Calculated properties

Cr replacing Nb at the coherent twin interface with (112) twin plane in niobium metal (Nb) (Im3̄m, cubic) (translated along the interface relative to the ideal geometry) was studied in r2SCAN, where its μ(Cr) at the nearest site to the fault plane equals 2.79 Bohr magnetons and its magnetic moment of the chromium atom at a site remote from the fault plane equals 2.71 Bohr magnetons.